PbSnSTe (space group P21/m), (010) surface, 10.8 Å film
functional: r²SCAN
calculated energy band gap: 0.72 eV